DFT results

CuGa2PtSr (space group #129) | HSE06 (remark: doubtful) | density of states N(E) averaged over approximately E_F ± 0.2 eV: 0.393 states/eV per atom
FeIr3 (space group P63/mmc) | LDA (VWN) (remark: not the ground state) | density of states N(E) averaged over approximately E_F ± 0.2 eV: 1.398 states/eV per atom | spin polarization ratio near the Fermi energy: 33.53 % | maximum local spin moment: 2.041 μ_B